Computed values

With r2SCAN0, we obtain for a Cd substitutional on Ge (Cd_{Ge}) (site 2 of 3) in wollastonite-type CaGeO₃ (1 in 6) (remark: doubtful) a calculated max. energy gap near E_F of 3.564 eV. With r2SCAN, we obtain for ilmenite ZnSnO₃(0001) surface (14.0 Å film) an ionization potential (IP) of 7.02 eV. With r2SCAN, we obtain for Ag₄Zn₅Al(110) surface [P4/mmm, tetragonal] (7.9 Å film) an E_surf of 1.06 J m⁻². With LAK, we obtain for NaCdSbS₃(110) surface [C2/c, monoclinic] (8.5 Å film) an ionization potential (IP) of 4.95 eV.